Calculated properties

Compound, Case, Method, Remark, Result
bilayer of α-In2Se3-type Ga2Te3 (fourfold side down) in AbBcA CaAbC stacking, "registry given bottom first, anions in caps", optB86b-vdW, "not checked against measurements; rough, as the gap is nearly or fully closed; a layer's own planes slip at some shifts, so it may keep its form only by symmetry", potential step (top vacuum minus bottom vacuum) -829.2 mV; interlayer shear phonon frequency with the layers treated as rigid 11.4 cm^-1; wavenumber of the rigid-layer breathing mode 20.2 cm^-1
bilayer of α-In2Se3-type Al2Te3 (fourfold side down) midway between AbBcA BcCaB and AbBcA CaAbC stacking, "registry given bottom first, anions in caps", rev-vdW-DF2, "not checked against measurements; rough, as the gap is nearly or fully closed", potential step (top vacuum minus bottom vacuum) -2076.4 mV
a bilayer of HfSSe (S-Hf-Se from the bottom) on HfSe2 in AbC BcA stacking, "sites lettered from the bottom, anions in capitals, strained to a common lattice", optB86b-vdW, not checked against measurements, potential step (top vacuum minus bottom vacuum) -54.9 mV; interlayer shear phonon frequency with the layers treated as rigid 8.9 cm^-1; wavenumber of the rigid-layer breathing mode 26.9 cm^-1
6-layer stack of BN in Ab Bc Ab Ca Ab Bc stacking, "registry given bottom first, anions in caps", HSE06-D3(BJ) on r2SCAN+rVV10 geometries, not checked against measurements, potential step (top vacuum minus bottom vacuum) 108.6 mV; out-of-plane 2D polarization (positive upward) 0.962 pC/m
bilayer of H-MoSeTe (Se-Mo-Te from the bottom) on H-MoSeTe (Te-Mo-Se from the bottom) in AbA BcB stacking, "registry given bottom first, anions in caps", HSE06-D3(BJ) on r2SCAN+rVV10 geometries, not checked against measurements, potential step (top vacuum minus bottom vacuum) -65.6 mV
bilayer of GaSe-type In2SSe (S-In-In-Se from the bottom) in AbbA BccB stacking, "registry given bottom first, anions in caps", rev-vdW-DF2, not checked against measurements, potential step (top vacuum minus bottom vacuum) 395.1 mV; interlayer shear phonon frequency with the layers treated as rigid 14.3 cm^-1; wavenumber of the rigid-layer breathing mode 24.7 cm^-1
antiparallel bilayer of H-WTe2 on GaS in AbbA CbC stacking, "stacking written from the bottom layer up, anion sites capitalized, lattice mismatch fully accommodated by strain", optB86b-vdW, not checked against measurements, potential step (top vacuum minus bottom vacuum) 14.2 mV; interlayer shear phonon frequency with the layers treated as rigid 12.5 cm^-1; wavenumber of the rigid-layer breathing mode 24.7 cm^-1
parallel bilayer of CdI2-type ZnBr2 on SnS2 midway between AbC AbC and AbC BcA stacking, "stacking written from the bottom layer up, anion sites capitalized, lattice mismatch fully accommodated by strain", optB86b-vdW, not checked against measurements, potential step (top vacuum minus bottom vacuum) 99.2 mV
"ZrSSe/ZrSe2 van der Waals bilayer midway between AbC AcB and AbC BaC stacking, upper ZrSSe layer with Se facing ZrSe2, S facing vacuum and Zr in between", "stacking written from the bottom layer up, anion sites capitalized, lattice mismatch fully accommodated by strain", HSE06-D3(BJ) on r2SCAN+rVV10 geometries, not checked against measurements, potential step (top vacuum minus bottom vacuum) 77.4 mV
bilayer of GaSe-type GaInS2 (S-In-Ga-S from the bottom) on GaSe in AbbA AccA stacking, "stacking written from the bottom layer up, anion sites capitalized, lattice mismatch fully accommodated by strain", rev-vdW-DF2, not checked against measurements, potential step (top vacuum minus bottom vacuum) 236.1 mV
bilayer of GaSe-type GaInSe2 (Se-In-Ga-Se from the bottom) on ZrSe2 in AbC CbbC stacking, "stacking written from the bottom layer up, anion sites capitalized, lattice mismatch fully accommodated by strain", HSE06-D3(BJ) on r2SCAN+rVV10 geometries, not checked against measurements, potential step (top vacuum minus bottom vacuum) 354.7 mV
bilayer of BiTeCl (Cl-Bi-Te from the bottom) on BiTeCl (Te-Bi-Cl from the bottom) in AbC AcB stacking, "registry given bottom first, anions in caps", optB86b-vdW, not checked against measurements, potential step (top vacuum minus bottom vacuum) -44.2 mV; interlayer shear phonon frequency with the layers treated as rigid 15.0 cm^-1; wavenumber of the rigid-layer breathing mode 23.3 cm^-1; mean on-site electrostatic potential of the top layer with respect to that of the bottom layer -45.4 mV